{"compound": "ZrO2 in the tetragonal P42/nmc structure with Cr replacing 18.8% of the cations, charge-balanced by vacancies on 4.69% of the O sites", "system": "zero stress, one Zr26Cr6O61 special quasirandom structure (SQS)", "method": "r²SCAN+rVV10", "remark": "the tetragonal cell is distorted, and is tetragonal only on average", "Bader charge of Cr (average) [e]": 1.86, "Bader charge of Zr (average) [e]": 2.68, "Bader charge of O (average) [e]": -1.33}
{"compound": "ZrO2 with the monoclinic P21/c structure, Cr acceptors on 12.5% of the cation sublattice, O-site vacancies (3.12%) providing charge compensation", "system": "zero stress, one Zr28Cr4O62 special quasirandom structure (SQS)", "method": "r²SCAN+rVV10", "Bader charge of Cr (average) [e]": 1.86, "Bader charge of Zr (average) [e]": 2.67, "Bader charge of O (average) [e]": -1.33}
{"compound": "polar o-Hf0.5Zr0.5O2 with 12.5% of the cations replaced by Cr and 3.12% of the O sites left vacant as compensation", "system": "zero stress, one Hf14Zr14Cr4O62 special quasirandom structure (SQS)", "method": "r²SCAN+rVV10", "Bader charge of Cr (average) [e]": 1.86, "Bader charge of Hf (average) [e]": 2.72, "Bader charge of Zr (average) [e]": 2.68, "Bader charge of O (average) [e]": -1.34}